Computed values

compound, case, theory, remark, result
"hydroxylated anatase TiO2(001), with 4.7 terminal OH per nm²", "surface Ti atom (bonded to 6 O; 1.6 Å below the adsorbate-free surface's top heavy atom) beside reacted MeSO3H (split into CH3O3S (on Ti) and H (on O)), coverage 0.78 per nm²", r2SCAN ΔSCF on r2SCAN+rVV10 geometries, "its lab check passed, but had no case like this; the real surface's full reconstruction is left out; other products may be lower; less sure for a transition metal in a compound", Ti 2p3/2 relative binding energy (substrate line set to zero) -0.15 eV; initial-state part of BE(Ti 2p3/2) − BE(substrate Ti 2p3/2) -0.46 eV; final-state component of the Ti 2p3/2 CLS (referenced to the substrate line) 0.31 eV
bare C54-TiSi2(001), "surface Ti atom (bonded to 8 Si, and to Cl and Mo of the adsorbate; level with the adsorbate-free surface's top heavy atom) beside intact adsorbed MoOCl4, coverage 0.64 per nm²", PBEsol ΔSCF on r2SCAN+rVV10 geometries, "its lab check passed, but had no case like this; the thin slab distorts; the surface is metastable, as it has a lower form; partly dissociated, with a bond stretched by over 18%; at best metastable, as a reacted form is lower", Ti 2p3/2 relative binding energy (substrate line set to zero) 0.64 eV
bare (100) face of TiN, "Ti atom (bonded to 4 Br, and to N of the surface) of intact adsorbed TiBr4, coverage 0.86 per nm²", RPBE ΔSCF on r2SCAN+rVV10 geometries, "its lab check passed, but had no case like this; less sure for a transition metal in a compound", Ti 2p3/2 relative binding energy (substrate line set to zero) -0.04 eV